First-principles data

In$_{5}$RhHf in #123
functional: HSEsol
DOS within ~0.2 eV of E$_{F}$: 0.303 states/eV per atom

VMnAl2 in P4/mmm, -3% biaxial strain in the (001) plane
functional: PBEsol
DOS within ~0.2 eV of E$_{F}$: 0.714 states/eV per atom
Fermi velocity averaged over the Fermi surface: 3.210 10⁵ m/s
electron spin polarization in an energy window around E$_{F}$: -1.60 %
largest atomic spin magnetic moment: 2.365 μB
E$_{MCA}$ (positive: easy axis, negative: easy plane): 0.060 meV per atom
magnetocrystalline anisotropy energy per unit volume (positive values favor an easy axis): 0.734 MJ/m³

Al$_{4}$Pd$_{3}$AgNa$_{2}$ in #115
functional: revTPSS
DOS within ~0.2 eV of E$_{F}$: 0.377 states/eV per atom

Al$_{6}$Cu$_{2}$CoPt in #156
functional: WC
DOS within ~0.2 eV of E$_{F}$: 0.237 states/eV per atom

FeErC$_{2}$ in #38
functional: SOGGA11
DOS within ~0.2 eV of E$_{F}$: 2.105 states/eV per atom
Fermi velocity averaged over the Fermi surface: 0.618 10⁵ m/s
electron spin polarization in an energy window around E$_{F}$: -75.86 %
largest atomic spin magnetic moment: 2.597 μB

GaNiW$_{6}$ in #200, ε$_{biax}$ = +3.6% in the (110) plane, all other strains zero
functional: OFR2
DOS within ~0.2 eV of E$_{F}$: 0.635 states/eV per atom

VCrPt6 in P-6m2
functional: PBEsol
remark: doubtful: two programs disagree under PBEsol
DOS within ~0.2 eV of E$_{F}$: 1.234 states/eV per atom
electron spin polarization in an energy window around E$_{F}$: 42.08 %
largest atomic spin magnetic moment: 2.591 μB

Ru$_{3}$HfC in #221, -1.6% biaxial strain parallel to (110)
functional: r2SCAN
DOS within ~0.2 eV of E$_{F}$: 0.262 states/eV per atom
strain energy per atom: 12.71 meV per atom
average in-plane stress (σ$_{xx}$ + σ$_{yy}$)/2 (tensile > 0): -9.618 GPa

Pt$_{6}$Hf$_{2}$B in #225
functional: LDA
DOS within ~0.2 eV of E$_{F}$: 1.016 states/eV per atom

RuMn$_{5}$ in #189
functional: LDA
DOS within ~0.2 eV of E$_{F}$: 1.242 states/eV per atom

URhSi5 in P4/mmm
functional: PBEsol+SOC
DOS within ~0.2 eV of E$_{F}$: 0.931 states/eV per atom

Ni$_{5}$PtCoMn$_{3}$ in #6
functional: BEEF-vdW
DOS within ~0.2 eV of E$_{F}$: 0.981 states/eV per atom
electron spin polarization in an energy window around E$_{F}$: -9.64 %
largest atomic spin magnetic moment: 3.323 μB

WC-type tantalum nitride, +4.5% shear deformation between [1$\bar{1}$00] and [11$\bar{2}$0]
functional: SG4
DOS within ~0.2 eV of E$_{F}$: 0.029 states/eV per atom
strain energy per atom: 15.89 meV per atom
shearing stress: 10.74 GPa

Ag$_{2}$Mg$_{2}$Sr in #139, constrained to the SrMg$_{2}$Zn$_{2}$ lattice
functional: rev-vdW-DF2
DOS within ~0.2 eV of E$_{F}$: 0.536 states/eV per atom

C40 VSi2 in P6222, +0.5% biaxial strain in the (11-20) plane
functional: LDA
DOS within ~0.2 eV of E$_{F}$: 0.594 states/eV per atom

Sn$_{2}$NbS$_{6}$ in #12, constrained to the VSn$_{2}$S$_{6}$ lattice
functional: MS-PBEl
DOS within ~0.2 eV of E$_{F}$: 0.207 states/eV per atom